crystal & space group & system & functional & remark & result \\
\hline
amorphous ternary oxide containing gallium and zinc in a mole ratio of 2 to 1 & - & O atom (neighbours Ga at 1.81 Å (which has 4 O), Ga at 1.90 Å (4 O), Ga at 2.14 Å (5 O); 2.38 Å from the defect) at an O vacancy (charge +1; the missing O was bonded to 2 Ga and 1 Zn; nearest metals Zn at 1.6 Å, Ga at 1.7 Å, Ga at 3.1 Å, Ga at 3.3 Å and Ga at 3.3 Å) & HSE06 on r²SCAN geometries & a learned potential made the glass; this form is never the stable one in HSE06 & integrated s spin density within the atom's PAW sphere 0.006 electrons; p-orbital spin population in the atom's PAW sphere 0.063 electrons \\
cubic GaSb (gallium antimonide) & No. 216 & cleavage along the (110) plane, gallium and antimony in the top layer of each fracture surface, split between planes spaced 2.17 Å apart & r2SCAN meta-GGA & - & cleavage stress σ at an opening of 0.15 Å (unrelaxed) 5.90 GPa; cleavage stress σ at an opening of 0.3 Å (unrelaxed) 9.34 GPa; cleavage stress σ at an opening of 0.45 Å (unrelaxed) 11.5 GPa; cleavage stress σ at an opening of 0.6 Å (unrelaxed) 12.4 GPa; cleavage stress σ at an opening of 0.68 Å (unrelaxed) 12.4 GPa; cleavage stress σ at an opening of 0.8 Å (unrelaxed) 12.3 GPa \\
splitting of adsorbed MoF₆ into adsorbed MoF₅ and one F adatom on the Si-terminated (112) face of tetragonal MoSi₂ precovered with fluorine at an areal density of 9.7 atoms/nm² & - & in-plane cell area 1.24 nm² & harmonic transition-state theory on optB88-vdW//rev-vdW-DF2 & the same calculation in rev-vdW-DF2 missed its lab check on clean surfaces' barriers; the surface itself rearranges; the layer rearranges into a higher form than its reference, and a lower one may exist; an adsorbed state may be short-lived; it may split as it lands; the barrier may be too high, as the path starts above the reactants' lowest state; may include a further rebuilding of the surface & log10 of the site-normalized backward rate constant in s⁻¹ at unit coverages, 300 °C 12.5 \\
W substituting for Rh at the Σ3 (111)[11̄0] symmetric tilt grain boundary in RhAl with the CsCl structure & - & one solute per 0.61 nm² of boundary area & RPBE & not checked against measurements; the fracture surfaces are metastable & change in Griffith work of interfacial separation per solute atom (Rice-Wang, negative if embrittling), solute at the energetically preferred site on either fracture surface 0.21 eV \\
RP-type layered perovskite Ba₂TiO₄ & - & (001) film at 0% biaxial strain, space group Fmm2, the ideal Ruddlesden-Popper cell's axes a ≤ b & DFT (PBEsol) & not checked against measurements & cell parameter a 3.986 Å; cell length b 3.986 Å; lattice constant c 13.199 Å; formula unit volume Vfu 104.85 Å3; mean angle subtended at a shared anion by adjacent octahedral cations 177.5 ° \\
isolated system of one neutral hydrogen atom and one neutral potassium atom & - & in the lowest electronic state located & scalar-relativistic r²SCAN & - & energy of the highest occupied orbital at an internuclear distance of 0.6 Å -2.91 eV; energy of the highest occupied orbital at an internuclear distance of 0.7 Å -2.92 eV; energy of the highest occupied orbital at an internuclear distance of 0.8 Å -2.86 eV; energy of the highest occupied orbital at an internuclear distance of 0.9 Å -2.84 eV; energy of the highest occupied orbital at an internuclear distance of 1 Å -2.83 eV; energy of the highest occupied orbital at an internuclear distance of 1.1 Å -2.93 eV \\
clean Co(0001) & - & ordered monolayer of the alkyne C14H26 (R-C≡CH → RCC* + ½ H2, R = dodecyl), molecular coverage 3.81 nm⁻², 1 per periodic cell & rev-vdW-DF2 & this kind of calculation missed its lab check & monolayer height, measured from the uncoated surface's highest atom to the molecules' highest atom with H omitted 11.7 Å \\
hydroxylated wurtzite ZnO(0001) surface with 5.6 OH per nm² in bridge sites & - & C atom (in C5H7O2; bonded to H and 2 C) of reacted acetylacetone (enol) (split into C5H7O2 (on Zn) and H (on O)), coverage 0.92 × 10¹⁴ cm⁻² & PBEsol ΔSCF on r²SCAN+rVV10 geometries & the slab has an unscreened polarization field; the slab's own field lowers the top's lines by roughly 0.2 eV against the substrate's; other products may be lower & carbon 1s ionisation energy referred to the adsorbate-free surface's vacuum level after calibration against a single measured line 287.89 eV \\
GeO₂/Ge(001) (model 2) & - & Ge dangling bond (backed by two O and one Ge) (charge -1; 1.5 Å into the amorphous GeO2 from the interface; nearest its centre are Ge at 0.0 Å, O at 1.8 Å and O at 1.8 Å) in a stack & PBEsol on HSE06 geometries & atoms' shifts narrowly missed their lab check; one small model of the interface & initial-state Ge 2p binding energy shift due to the defect, for a single atom 3.3 Å from the defect centre -0.36 eV; initial-state O 1s binding energy shift due to the defect, for a single atom 3.3 Å from the defect centre -0.16 eV; initial-state O 1s binding energy shift due to the defect, for a single atom 3.5 Å from the defect centre -0.26 eV; initial-state O 1s binding energy shift due to the defect, for a single atom 3.6 Å from the defect centre -0.25 eV; initial-state O 1s binding energy shift due to the defect, for a single atom 3.7 Å from the defect centre -0.42 eV; initial-state O 1s core-electron binding energy shift (ΔCEBE) induced by the defect on one atom lying 3.8 Å from its centre, the lower in value of 2 classes at that radius -0.32 eV \\
F_O substitution in the W(110)/amorphous SiO₂/W(110) sandwich containing 1.8 extra O per nm² & - & at interface 1, 3.0 Å away from the last atomic plane of the electrode, bonded to 1×Si and 2×W, 8.8×10¹³ cm⁻² & DFT (PBEsol) & one site in one model; the defect moves or rebonds away from this site & defect-induced gain in Bader electrons of the electrode 0.57; Q_Bader(F) -0.87 e \\
the gas-phase dissociation InCl2(StBu)⁺ → InCl(StBu) + Cl⁺ & - & - & ωB97M-V//ωB97X-D3(BJ) & not checked against measurements & dissociation energy at 0 K 7.91 eV \\
4H-silicon carbide & No. 186 & Rh incorporated on the C sublattice (RhC), 4H phase, carbon k position, q = +1, 1×10²⁶ defects/m³, no scattering by free electrons or holes & HSE06 (partly with r²SCAN force constants) + T-matrix and Boltzmann transport & the same calculation in r2SCAN missed its lab check on dopants that give free carriers; the defect's scattering is probably a little low; from a small supercell, whose images affect the defect strongly & mean defect-induced phonon scattering rate at 2 THz 2.0 ns⁻¹; mean defect-induced phonon scattering rate at 3 THz 260 ns⁻¹; mean defect-induced phonon scattering rate at 4 THz 350 ns⁻¹; mean defect-induced phonon scattering rate at 6 THz 71 ns⁻¹; mean defect-induced phonon scattering rate at 8 THz 120 ns⁻¹; mean defect-induced phonon scattering rate at 12 THz 170 ns⁻¹ \\